DFT results

[harmonic transition-state theory on rev-vdW-DF2] Langmuir–Hinshelwood step cyclo[C(CHCH3)CHCHCHCHCH](a) + O(a) → cyclo[C(CHCH2)CHCHCHCHCH](a) + OH(a) over Ru(0001) (remark: this method missed its lab check on barriers): log10 k_fwd (s⁻¹ per site, unit coverages) at 200 °C = -2.7, log10 k_fwd (s⁻¹ per site, unit coverages) at 300 °C = -0.1, log10 k_fwd (s⁻¹ per site, unit coverages) at 400 °C = 1.8, log10 of the backward rate constant in site⁻¹ s⁻¹ at 300 °C and unit coverages = 2.6
[harmonic transition-state theory on RPBE//rev-vdW-DF2] MoO2Br* → MoOBr* + O* on Mo(111): log10 k_fwd (s⁻¹) at 200 °C = 5.8, log10 k_fwd (s⁻¹) at 300 °C = 7.1, log10 k_fwd (s⁻¹) at 400 °C = 8.0, log10 of the backward rate constant in site⁻¹ s⁻¹ at 300 °C and unit coverages = 10.2
[harmonic transition-state theory on RPBE//rev-vdW-DF2] the reaction AlH2(Me-amd)* → AlH2* + Me-amd* on Rh(111), Me-amd: N,N'-dimethylacetamidinate (remark: a bond is so stretched that an adsorbate may be little more than its pieces): log10 k_fwd (s⁻¹) at 200 °C = -6.1, log10 k_fwd (s⁻¹) at 300 °C = -3.3, log10 k_fwd (s⁻¹) at 400 °C = -1.4, log10 of the backward rate constant in site⁻¹ s⁻¹ at 300 °C and unit coverages = 10.2